Computed values

Calculations on MnW2Ti (P4/nmm, no. 129) (+2.4% biaxial (001) strain at constant perpendicular cell length) with r²SCAN yield a reflectivity R(λ = 589 nm) of 56.78 %, a real refractive index (589 nm) of 4.133, a 589 nm extinction coefficient of 3.450, a real refractive index (193 nm) of 1.086 and a 193 nm extinction coefficient of 2.980. Calculations on Al2Ru (I4/mmm, no. 139) (+2% uniaxial deformation along [110], cell otherwise fixed) with r²SCAN yield a reflectivity R(λ = 589 nm) of 42.62 %, a real refractive index (589 nm) of 4.577, a 589 nm extinction coefficient of 0.895, a real refractive index (193 nm) of 2.334 and a 193 nm extinction coefficient of 2.586.